Simulation summary

4H-SiC, Y-on-C substitution, 4H, C k site, +3 charge state, off-center Y, resembling a vacancy–interstitial pair by r2SCAN meta-GGA → smallest eigenvalue of the on-site force-constant matrix of Y 11.0 eV/Å², Y self-force constant in the principal direction of intermediate stiffness 17.6 eV/Å², largest eigenvalue of the on-site force-constant matrix of Y 38.6 eV/Å²
zinc-blende BP, Y-on-B substitution, charge-neutral defect, Y displaced from the lattice site after relaxation by r2SCAN meta-GGA → smallest eigenvalue of the on-site force-constant matrix of Y 9.4 eV/Å², Y self-force constant in the principal direction of intermediate stiffness 25.7 eV/Å², largest eigenvalue of the on-site force-constant matrix of Y 25.7 eV/Å²
zinc-blende InAs (space group F-43m), Y on In's site, neutral by r2SCAN meta-GGA (remark: the host's gap nearly or wholly closes in this functional) → diagonal element of the isotropic on-site force-constant matrix of Y 9.0 eV/Å²